First-principles data

Task: estimate the hybrid DFT (HSE06) result for Mg2Ti3O8 in R-3m.
Answer: formation enthalpy -3.00 eV/atom

Task: estimate the DFT (r2SCAN) result for orthorhombic Hf3MoN6 in Cmc2_1, No. 36.
Answer: formation enthalpy -1.39 eV/atom